DFT results

| crystal | symmetry | case | theory | remark | result |
|---|---|---|---|---|---|
| B5NAs2Sb2 | R3m | - | PBEsol | - | density of electronic states g(E) within roughly 0.2 eV on either side of the Fermi level 0.060 states/eV per atom |
| Mg2BeZn2Te5 | I-4m2 | - | HSE06 | - | calculated band gap Eg 2.7 eV |
| GeC2N2Se2 | P-1 | - | LDA | - | directional harmonic mean hole mass ⟨1/mh*⟩⁻¹ 0.744 mₑ |
| ZrRuSi | P4/nmm | - | LDA | - | density of electronic states g(E) within roughly 0.2 eV on either side of the Fermi level 0.508 states/eV per atom |
| ZnLa5S8 | I-4 | - | PET-OMat-S (machine-learned potential) | - | volume per atom 24 Å^3/atom |
| Ba3Mg2Cu2As4 | P-3m1 | uniaxially strained by +2% along [11-20] | HSE06 | - | calculated direct gap Eg,dir 1.245 eV; elastic strain energy 2.716 meV atom⁻¹; applied uniaxial stress (σ > 0 for tension) 1.786 GPa |
| Lu2Cu2S5 | P42/m | - | optB88-vdW | - | density of electronic states g(E) within roughly 0.4 eV on either side of the Fermi level 0.290 states/eV per atom |
| ErCu2As2 | P-3m1 | - | r2SCAN | - | net spin moment 0.6 μ_B/atom |
| ZrPd2In | P4/mmm | - | vdW-DF-cx | - | enthalpy of formation -0.6 eV per atom |
| La4Ag2MgGa | R-3m | - | BEEF-vdW | - | density of electronic states g(E) within roughly 0.2 eV on either side of the Fermi level 1.304 states/eV per atom |
| InAlS2Se | Cmc2_1 | - | MACE-MPA-0+D3(BJ) (machine-learned potential) | - | lowest optical-branch frequency at the BZ center (negative for an imaginary mode) 41.85 1/cm |
| tetragonal BiOBr | P4/nmm | -4.5% biaxial strain in the (001) plane, other dimensions held | PBEsol+D3(BJ) | - | electron effective mass 0.37 mₑ |
| PdCu5Sn2 | Pmm2 | - | HSE06 | doubtful: it includes the strain energy of another functional's geometry | enthalpy of formation -0.2 eV per atom |
| Nb4Se3S5 | P3m1 | - | r2SCAN | - | density of electronic states g(E) within roughly 0.4 eV on either side of the Fermi level 0.530 states/eV per atom |
| SnGeO4 | I-4m2 | - | r2SCAN | - | single-crystal elastic constant C33 248.3 GPa; single-crystal elastic constant C44 61.76 GPa; polycrystalline Poisson's ratio ν (Hill average) 0.328; polycrystalline longitudinal sound velocity 6.782 km s⁻¹; isotropic aggregate VS 3.431 km s⁻¹; θD from the mean sound velocity 500.3 K |
| Ta3Ag | Pm-3n | - | WC | - | density of electronic states g(E) within roughly 0.2 eV on either side of the Fermi level 1.498 states/eV per atom |
| Mg2HfZrIr2Ga2 | P-4m2 | - | BLYP | - | calculated band gap Eg 0.0 eV |
| AlGa3S4Cl4 | Cm | - | GW (G0W0@r2SCAN) | - | calculated direct gap Eg,dir 5.631 eV |
| Ti7Ni6 | R-3m | - | MEAM (force field) | - | Hill shear modulus 55.80 GPa; aggregate Young's modulus Y (VRH) 148.2 GPa; single-crystal elastic constant C11 253.8 GPa; single-crystal elastic constant C12 116.2 GPa; single-crystal elastic constant C13 84.34 GPa; single-crystal elastic constant C33 223.7 GPa |
| MnB4 | Immm | under biaxial strain of +0.5% in the (001) plane | PBEsol | - | net spin moment 0.1 μ_B/atom |
| C26H12Se8 | P-1 | at the lattice parameters of C26H12S8 | rVV10 | - | electron effective mass 2.93 mₑ |
| YSn2 | I4_1/amd | - | PET-OMat-S (machine-learned potential) | without LO-TO splitting | top zone-centre optical mode 159 1/cm |
| TaHf2S3Se3 | Cm | - | mBEEF | doubtful: it includes the strain energy of another functional's geometry | enthalpy of formation -1.3 eV per atom |
| RbLiCuP | P21/m | - | HSE06 | - | enthalpy of formation -0.5 eV per atom |
| MgHg3Se3Te | P3m1 | +1.5% biaxial strain in the (11-20) plane | MS0 | - | volume per atom 30 Å^3/atom |
| Sr2UCu2S5 | C2/m | uniaxially strained by +2% along [001] | HSE06 | - | highest spin magnetic moment among all atomic sites 1.876 μ_B |
| AgAl2S4 | P-42m | +0.5% biaxial strain in the (001) plane | r2SCAN | - | volume per atom 22 Å^3/atom |
| Mn3Ir4Ga | Pmmm | -2.4% biaxial strain in the (001) plane, other dimensions held | HSE06 | - | net spin moment 1.4 μ_B/atom |
| Ti2NbVO8 | P2/m | - | r2SCAN | - | a-axis lattice constant 4.633 Å; b lattice parameter 3.007 Å; lattice parameter c 9.321 Å; crystallographic density Dx 4.700 g/cm3; mean nearest-neighbour (NN) spacing 1.926 Å; β (conventional cell) 90.78 degrees |
| Ta3WAl12 | Immm | under biaxial strain of +3% in the (001) plane | r2SCAN | - | a-axis lattice constant 5.568 Å; b lattice parameter 8.688 Å; lattice parameter c 10.72 Å; crystallographic density Dx 6.724 g/cm3; mean nearest-neighbour (NN) spacing 2.677 Å; minimum first-shell distance around Al 2.657 Å |
| Cu2Ag | I4/mmm | - | PBEsol | - | density of electronic states g(E) within roughly 0.2 eV on either side of the Fermi level 0.285 states/eV per atom; ⟨vF⟩ 10.27 10⁵ m/s; Hill shear modulus 39.97 GPa; aggregate Young's modulus Y (VRH) 109.8 GPa; single-crystal elastic constant C11 201.3 GPa; single-crystal elastic constant C12 98.67 GPa |
| Sc5Pt4Si | P4/mmm | - | PBEsol | - | volume per atom 17 Å^3/atom |